ωB97M-V//r2SCAN+rVV10 run on OH-covered SiO2 (101) surface (α-cristobalite model) with 4.9 (Si-O)3Si-OH groups per nm², etch step (*O)3Si(OH) + HF(g) + HF(g) → (*O)3SiF + HF(g) + H2O(g) (HF replacing OH, with a second HF as the proton's relay), 1.63 nm² cell (remark: r2SCAN+rVV10 missed its lab check on barriers) finished: intrinsic activation energy (relative to the adsorbed reactant) = 0.83 eV, TS energy relative to separated reactants = -0.17 eV, ETS − E_products(ads) = 1.37 eV, overall activation energy with desorption included, taken as the largest climb from any state to a later one = 1.23 eV
r2SCAN+rVV10 run on amorphous Al2O3 with 7.2 OH per nm², carrying the product of MoF6 → MoF5* + F* (with one of the surface's O pulled off it and onto the Mo in the product's settled form, so that the unit has no bond to the surface), reaction MoOF5* + H2 → MoHF5(OH)*, 1.11 nm² cell (remark: not checked against measurements; one patch of a glass that a learned potential made; the precursor's own reaction is doubtful; the slab has a lower form) finished: Ea from the adsorbed state = 2.24 eV, TS energy relative to separated reactants = 2.13 eV, reaction energy with the products still adsorbed, referenced to the separated reactants = 1.15 eV
HSE06-D3(BJ)//r2SCAN+rVV10 with a CCSD(T) cluster correction run on H/Si(110) at a coverage of one H on every top-layer Si atom, etch step (*Si)(*SiH)2SiH + H2O(g) → (*Si)(*SiH)2Si(OH) + H2(g) (H2O replacing H), 1.25 nm² cell (remark: r2SCAN+rVV10 missed its lab check on barriers) finished: energy barrier from the adsorbed reactants to the transition state = 1.81 eV, barrier height relative to the separated reactants = 1.70 eV, transition-state energy relative to the adsorbed products = 2.28 eV, effective barrier (largest energy rise from an earlier to a later state along the pathway, including desorption) = 1.81 eV
RPBE//r2SCAN+rVV10 run on clean Si(001)-2×1, with one P atom in the nearest like top site that isn't bonded to the site, reaction SiH2Cl2(g) → SiHCl2* + H* (dissociative adsorption) at the two atoms of one dimer (bare Si and bare Si), 2.36 nm² cell (remark: r2SCAN+rVV10 missed its lab check on barriers) finished: activation barrier from the adsorbed state = 0.18 eV, transition state energy with respect to the isolated reactants = 0.39 eV, reverse barrier = 2.08 eV, overall reaction barrier, maximum energy rise from any state to a subsequent state = 0.39 eV